Simulation summary

GGA-PBEsol predicts that Ba5SrSO5 [Cm, no. 8] has a mean atomic volume of 21.8 Å^3/atom.
r²SCAN gives the Sr(Y) defect in ThSi2-type YSi2 [I41/amd, no. 141] (sublattice concentration 1/10) an average DOS within approximately ±0.4 eV of the Fermi level of 0.426 states/eV per atom.